Computed values

## GaEt3 adsorbed on fluorinated bixbyite In2O3(111), with 10.1 F per nm², coverage 0.56 per nm², intact
r2SCAN+rVV10 results
remark: the gap nearly closes, so it's sensitive to the cell and method; one of several forms of this termination; at best metastable, as a reacted form is lower in r2SCAN+rVV10
minimum Ga-F distance between adsorbate Ga and surface F: 1.90 Å
largest change in Ga-C bond length on adsorption: 0.321 Å
largest C-C bond length change, adsorbed minus free molecule: -0.047 Å
largest change in C-H bond length on adsorption: -0.010 Å